{"compound": "CdI2-type TiCl2", "space_group": "P-3m1", "method": "r2SCAN+U+rVV10", "m* of holes parallel to the (001) plane [m_0]": 5.9}
{"compound": "FrClF4", "space_group": "C2/c, No. 15", "method": "r2SCAN", "hole effective mass at 6° from the c axis [m_0]": 7.2, "hole effective mass along [010] [m_0]": 18, "hole effective mass mh* at 6° from the (100) normal [m_0]": 31}
{"compound": "C34H24N6O10Zn2", "space_group": "P-1, No. 2", "method": "r2SCAN+rVV10", "hole effective mass at 11° from the a axis [m_0]": 30}
{"compound": "Na2UGeO6", "space_group": "P42/m, No. 84", "method": "r2SCAN", "m* of holes parallel to the (001) plane [m_0]": 6.1, "hole effective mass along [001] [m_0]": 4.4}
{"compound": "lead cadmium oxide (PbCdO3)", "space_group": "R-3, No. 148", "method": "r2SCAN", "m* of holes parallel to the (001) plane [m_0]": 3.4, "hole effective mass along [001] [m_0]": 2.8}
{"compound": "Cs2Ba2TeO6", "space_group": "C2/m, No. 12", "method": "r2SCAN", "hole effective mass at 3° from the a axis [m_0]": 1.8, "hole effective mass along [010] [m_0]": 2.2, "m* of holes at 3° from the normal to (001) [m_0]": 35}
{"compound": "C8H9F8N4NiP", "space_group": "P4/nmm, No. 129", "method": "r2SCAN+rVV10", "m* of holes parallel to the (001) plane [m_0]": 16}
{"compound": "thallium uranium sulfide (Tl2US4)", "space_group": "Pbam, No. 55", "method": "r2SCAN+rVV10", "mh* along a [m_0]": 0.86, "hole effective mass along [010] [m_0]": 1.1, "hole effective mass along [001] [m_0]": 1.2}
{"compound": "C4N5S3Cl3", "space_group": "P21/m, No. 11", "method": "r2SCAN+rVV10", "effective mass of holes at an angle of 17° to [101] [m_0]": 1.4, "hole effective mass along [010] [m_0]": 1.4, "effective mass of holes at an angle of 12° to [10−1] [m_0]": 7.1}
{"compound": "ErCu(TeO3)2Br", "space_group": "P21/c, No. 14", "method": "r2SCAN", "effective mass of holes normal to the (100) plane [m_0]": 3.3, "hole effective mass along [001] [m_0]": 13, "hole effective mass along [010] [m_0]": 22}
{"compound": "B4PoO8", "space_group": "C2/c, No. 15", "method": "r2SCAN", "m* of holes at 15° from the normal to (001) [m_0]": 1.7, "hole effective mass at 15° from the a axis [m_0]": 4.3, "hole effective mass along [010] [m_0]": 13}
{"compound": "TlHoGeBr6", "space_group": "P312, No. 149", "method": "r2SCAN+rVV10", "m* of holes parallel to the (001) plane [m_0]": 1.5, "hole effective mass along [001] [m_0]": 2.2}
{"compound": "LiYBr4", "space_group": "P2/m", "method": "r2SCAN+rVV10", "effective mass of holes at an angle of 10° to [101] [m_0]": 0.72, "effective mass of holes at an angle of 8° to [10−1] [m_0]": 2.7, "hole effective mass along [010] [m_0]": 25}
{"compound": "Rb3PO3S", "space_group": "R3c, No. 161", "method": "r2SCAN", "m* of holes parallel to the (001) plane [m_0]": 15, "hole effective mass along [001] [m_0]": 40}
{"compound": "K2Sn(SO4)2", "space_group": "R-3m, No. 166", "method": "r2SCAN", "m* of holes parallel to the (001) plane [m_0]": 1.6, "hole effective mass along [001] [m_0]": 18}
{"compound": "CaY2Si2S8", "space_group": "Cc, No. 9", "method": "r2SCAN", "effective mass of holes at an angle of 3° to [10−1] [m_0]": 3.5, "hole effective mass along [010] [m_0]": 9.0, "m* of holes at 20° from the normal to (001) [m_0]": 10}
{"compound": "PbSn2GeTe4", "space_group": "P2/m, No. 10", "method": "r2SCAN+rVV10", "hole effective mass along [010] [m_0]": 0.051, "hole effective mass at 10° from the c axis [m_0]": 0.061, "hole effective mass mh* at 10° from the (100) normal [m_0]": 0.067}
{"compound": "copper indium hafnium sulfide (CuInHfS3)", "space_group": "P21/m, No. 11", "method": "r2SCAN", "hole effective mass along [010] [m_0]": 0.67, "effective hole mass mh parallel to [101] [m_0]": 1.8}
{"compound": "Cs4P2Se9", "space_group": "C2/c, No. 15", "method": "r2SCAN+rVV10", "effective mass of holes at an angle of 16° to [10−1] [m_0]": 5.4, "hole effective mass along [010] [m_0]": 7.1, "effective mass of holes at an angle of 19° to [101] [m_0]": 10}
{"compound": "indium tungsten oxide (In2WO6)", "space_group": "Pnnm, No. 58", "method": "r2SCAN", "hole effective mass along [001] [m_0]": 2.9, "mh* along a [m_0]": 10, "hole effective mass along [010] [m_0]": 18}
{"compound": "rubidium platinum oxide (Rb3Pt2O4)", "space_group": "Cmcm, No. 63", "method": "r2SCAN", "hole effective mass along [001] [m_0]": 3.4, "mh* along a [m_0]": 9.3, "hole effective mass along [010] [m_0]": 18}
{"compound": "Cs3RbTe2O8", "space_group": "P-3m1, No. 164", "method": "r2SCAN", "m* of holes parallel to the (001) plane [m_0]": 22, "hole effective mass along [001] [m_0]": 11}
{"compound": "Fr4MnSb2Cl12", "space_group": "R-3m, No. 166", "method": "r2SCAN+U+rVV10", "m* of holes parallel to the (001) plane [m_0]": 1.0, "hole effective mass along [001] [m_0]": 32}
{"compound": "Pr4CuO7", "space_group": "C2/m", "method": "r2SCAN", "hole effective mass along [010] [m_0]": 0.28, "hole effective mass at 5° from the a axis [m_0]": 7.4}